DFT results

We ran r2SCAN+D4 on C16H20B2N2 (P-1) and found that its K0 is 12 GPa.
When ordered Mg0.8Zn0.2O (I4/m) (bands: hse06, direction: fastest, kelvin: 600, field: 100, length: 50) is calculated with ensemble Monte Carlo (on r2SCAN's valleys corrected by HSE06) (remark: still rising where the simulation ends), the electron vd,max (600 K) is 1.96 10⁷ cm/s.
We ran HSEsol on CsHgScSe3 (P3m1) and found that its total magnetic moment per atom is 0.0 μB per atom.
When Sr2Zr7O16 (P-1) is calculated with DFT-r2SCAN, the low-frequency dielectric constant is 31.